YIrO4(001) [P2_1/c] (outermost layer O, subsurface Y) was studied in r2SCAN, where its surface energy per unit area equals 1.30 J m-2.
The (100) surface of A15 V3Ir [Pm-3n] (ending in half a plane of V over V2Ir) was studied in r2SCAN, where its surface energy per unit area equals 3.26 J m-2.
Sc5TiZn6(010) [Cmmm] (outermost layer Sc2Zn2, subsurface ScTiZn2) was studied in r2SCAN, where its surface energy per unit area equals 1.41 J m-2.
The (114) surface of Sr3Au4Si4 [Immm] (ending in Si over Si and SrAu) was studied in r2SCAN, where its surface energy per unit area equals 0.78 J m-2.
NiCo5S8(100) [F-43m] (outermost layer a half layer of Ni, subsurface 2 S) was studied in r2SCAN, where its surface energy per unit area equals 0.83 J m-2.
Within r2SCAN, Gd2Cu(SO4)2(TeO3)2(001) [P-1] (outermost layer Gd, subsurface O) is found to have a surface energy per unit area of 0.72 J m-2.
Within r2SCAN+rVV10, C7H7KO6S(010) [P-1] (outermost layer H, subsurface O) is found to have a surface energy per unit area of 0.18 J m-2.
Within r2SCAN, the (101) surface of Na2ZnS2 [Ibam] (ending in Na over S) is found to have a surface energy per unit area of 0.44 J m-2.